DFT results

With HISS + transition-state theory with r2SCAN prefactors, we obtain for an interstitially incorporated O₂ molecule in underdense amorphous InGaZnO₄ (density 5.53 g cm⁻³) (mean over near-void sites) (remark: a learned potential made the glass; not checked against measurements; it may sooner change its charge at most sites; a lower hop is often missed; one hop doesn't show how mobile it is) a log10 k for the minimum-barrier hop of O₂ to a new site (k in s⁻¹), q = 0, at 100 °C of -11.3, a log10 k for the minimum-barrier hop of O₂ to a new site (k in s⁻¹), q = 0, at 250 °C of -4.9 and a log10 k for the minimum-barrier hop of O₂ to a new site (k in s⁻¹), q = 0, at 400 °C of -1.4.